Crystal	Symmetry	experimental value	Method	K_R (300 K, MLIP) [GPa]
hexagonal Zr5Sb3P	P63/mcm, No. 193	-	a learned potential, Reuss's bound at 300 K, on a structure that the potential relaxed and DFT didn't	120.4
tetragonal Ba3TbHg3Tl	P4mm, No. 99	-	a learned potential, Reuss's bound at 300 K, on a structure that the potential relaxed and DFT didn't	35.3
BaMg2Sb2	P-3m1	-	a learned potential, Reuss's bound at 300 K, on a structure that the potential relaxed and DFT didn't	40.6
trigonal Ni2In3	P-3m1, No. 164	-	a learned potential, Reuss's bound at 300 K, on a structure that the potential relaxed and DFT didn't	102
monoclinic Sc2W3Si4	P21/c, No. 14	-	a learned potential, Reuss's bound at 300 K, on a structure that the potential relaxed and DFT didn't	185.7
monoclinic zinc orthovanadate	P21/c, No. 14	Zn3V2O8 (Cmce): bulk modulus 120 GPa (298 K, X-ray diffraction)	a learned potential, Reuss's bound at 300 K, on a structure that the potential relaxed and DFT didn't	48.6
SrOsB4	Cmmm	-	a learned potential, Reuss's bound at 300 K, on a structure that the potential relaxed and DFT didn't	181
cubic La4Ge3	I-43d, No. 220	-	a learned potential, Reuss's bound at 300 K, on a structure that the potential relaxed and DFT didn't	56.8